Calculated properties

According to r2SCAN+rVV10, the reaction MoO2(acac)2 → C10H13MoO6* + H* (by C-H scission; MoO2(acac)2 = bis(acetylacetonato)dioxomolybdenum) at a full inhibitor layer of (dimethylamino)trimethylsilane (bound by SiMe3(NMe2) → SiC5H14N* + ½ H2; 2.0 per nm²) on bare molybdenum(110) (1.54 nm² surface unit cell) (remark: an unconfirmed saddle; the inhibitors move aside, over an unknown barrier) has a Bader charge of the reacting Mo atom at the transition state of 0.20 e, a Bader charge of the reacting C atom at the transition state of -0.21 e and a Bader charge of the reacting H atom at the transition state of -0.13 e.